Simulation summary

Formula	Symmetry	Theory	Result
TaTe₂ (tantalum ditelluride)	R-3m, No. 166	r2SCAN+rVV10	D(E_F) with spin-orbit interaction 0.64 per eV per atom
HfCoNiCu	Pmmm	r2SCAN	mean atomic volume 13 A^3/atom
C8H3ClN3OS4	Pna21	r2SCAN+rVV10	ω_p 0.43 eV; root-mean-square Fermi velocity 0.86 ×10⁵ m/s; ρ_0 × λ 261 ×10⁻¹⁶ Ω m²; minimum plasma energy ħω_p 0.33 eV; largest intraband plasma frequency 0.47 eV; ρ_0λ along the best axis 191 ×10⁻¹⁶ Ω m²
Mg₂NbB₆ (magnesium niobium boride)	P6/mmm, No. 191	r2SCAN	reflectance dip wavelength 410 nm; reflectance at the dip 41 %